Simulation summary

At the PBE level, trigonal FeRh8 in P-3m1 shows a volume of 14 Å³ per atom.